CuAgGeS₃ (P1) by HSE06 (remark: doubtful: it includes the strain energy of another functional's geometry) => mixing enthalpy with respect to Imm2 Cu₂GeS₃ and Imm2 Ag₂GeS₃ 2.632 meV atom⁻¹
Sn4SSe7 (Cm), sheet, 1 layer by r2SCAN+D3(BJ) => energy of cleavage 0.3 J/m²
Pt2ZnGe2 (P-3m1), (0001) surface, 10.3 Å film by PET-OMAD-S (machine-learned potential) => specific surface energy 0.7 J/m²
Rh₄Pt₅ (I4/mmm) by PBEsol => elastic stiffness c33 415.3 GPa, elastic stiffness c44 143.8 GPa, Poisson's ratio (Voigt–Reuss–Hill average) 0.319, longitudinal acoustic velocity (polycrystalline average) 5.039 km/s, transverse elastic wave velocity in the polycrystal 2.601 km/s, θ_D from the mean sound velocity 356.8 K
LaIr₂B₂C (I4/mmm), (100) surface, 3.8 Å thick by HSE06 (remark: doubtful: it includes the strain energy of another functional's geometry) => specific surface energy 2.2 J/m²
MgY₂Te₄ (C2/m) by r2SCAN (remark: doubtful) => conduction-band effective mass 0.49 mₑ
HfTiV₈Si₆ (C2), neutral silicon-site vacancy (10-fold site), 32-atom supercell, referenced to the pure elements by PBEsol => formation energy E_f 3.4 eV
Mo₂Ir₃Rh₃ (P-6m2), neutral molybdenum antisite on the iridium site, 24-atom supercell, referenced to the pure elements by PBEsol => formation energy E_f 0.2 eV
K₃Ag₃As₂ (R-3m), arsenic-site silicon, substituted fraction x = 1/8 by LAK => net spin magnetic moment per cell 1 μ_B, largest local magnetic moment (spin contribution) 0.158 μ_B
Ta₃TiV₂C₆ (P3m1), neutral tantalum-site vacancy (site 3 of 3), 48-atom host supercell by MS0 => DOS within ~0.4 eV of E_F 0.325 states/eV per atom
cubic cadmium selenide (F-43m), (110) surface, 8.6 Å thick by PBEsol => conduction band minimum below the vacuum level 4.3 eV [lab value: CdSe (hexagonal, P63mc): electron affinity = 4.95 eV]
Cs2NaTiCl6, (110) film, about 11 Å thick by PBEsol => work function 3.9 eV